Simulation summary

rev-vdW-DF2 run on Ta substituting for one Al atom in the top layer of Al/Co-terminated CoAl(110) finished: height of Ta above the clean surface's top atoms = -0.01 Å, displacement of Ta from the lattice site = 0.01 Å, distance from Ta to the nearest Co = 2.47 Å, distance from Ta to the nearest Al = 2.88 Å, Bader charge of Ta = 0.82 e, largest displacement of a host atom = 0.09 Å